First-principles data

Al<sub>2</sub>ScIn<sub>3</sub>N<sub>6</sub> (space group C2)
functional: r²SCAN
average distance from the Al site to its 6 nearest neighbors: 2.147 Å

Y<sub>6</sub>AlGaN<sub>8</sub> (space group C2/m)
functional: DFT-LDA
average distance from the Al site to its 6 nearest neighbors: 2.193 Å

ScCu<sub>3</sub>Al<sub>2</sub>O<sub>6</sub> (space group C2/m)
functional: GGA-PBEsol
average distance from the Al site to its 6 nearest neighbors: 1.921 Å